Sb2Te2S in R-3m, interstitial Sb, in the growth that favours it most | r²SCAN+rVV10 with HSE06 band edges (remark: further charges may be stable) | defect formation energy at mid-gap 1.46 eV
hollandite KCr4O8 | r²SCAN | mean atomic volume 10.7 Å³ per atom
wurtzite AlN in P63mc, O on N's site next to interstitial N | HSE06 | pair binding energy ((O_{N}–N_{i})^{0} formed from O_{N}^{+} + N_{i}^{-}, positive means attraction) 1.26 eV
BiSb3Se6 in P2_1/m, Se monovacancy, site 2e at 0.59 0.25 0.91, in the growth that favours it most | r²SCAN+rVV10 with HSE06 band edges (remark: further charges may be stable) | charge-state +2 formation energy (E_F at the VB maximum) 0.01 eV | charge-state +1 formation energy (E_F at the VB maximum) 0.70 eV | charge-state 0 formation energy (E_F at the VB maximum) 1.17 eV
chalcopyrite BeSnAs2 in I-42d, Be vacancy | r²SCAN with HSE06 band edges | double donor level (2+/+) above E_v 0.02 eV | double donor level (2+/+) below E_c 1.31 eV | donor level (+/0) above E_v 0.09 eV | donor level (+/0) below E_c 1.25 eV | acceptor level (0/-) above E_v 0.32 eV | acceptor level (0/-) below E_c 1.02 eV
ZnSnF6 in R-3, F self-interstitial | HSE06 | donor level (+/0) above E_v 0.96 eV | donor level (+/0) below E_c 5.40 eV | acceptor level (0/-) above E_v 2.28 eV | acceptor level (0/-) below E_c 4.08 eV
Cs2KTiF6 in Immm, (011) surface, ending in half a plane of K over Cs | r²SCAN+U (remark: The ionisation energy lies outside the usual range, so it may be wrong) | specific surface energy 0.36 J/m^2
Al4SnO7 in Pmn2_1, Al self-interstitial | DD-RSH-CAM (remark: further charges may be stable) | triple donor level (3+/2+) above E_v 2.22 eV | triple donor level (3+/2+) below E_c 4.00 eV | double donor level (2+/+) above E_v 3.30 eV | double donor level (2+/+) below E_c 2.92 eV